First-principles data

Q: What does rVV10 give for a neutral Ti vacancy in TiRhAl5 [P4/mmm] (28-atom cell, from the pure elements) (remark: doubtful: it includes the strain energy of another functional's geometry)?
A: The energy of formation is 1.24 eV.

Task: estimate the MACE-MPA-0 (machine-learned potential) result for orthorhombic Cu$_8$GaSiGe [#44].
Answer: arithmetic mean of the Voigt and Reuss shear moduli 31.02 GPa, modulus of elasticity (Hill average) 85.44 GPa, highest Gamma-point phonon wavenumber of the calculated cell 316.1 cm-1, ν$_{VRH}$ 0.377, polycrystalline longitudinal sound velocity 4.485 km/s and speed of sound (shear waves, polycrystal) 1.992 km/s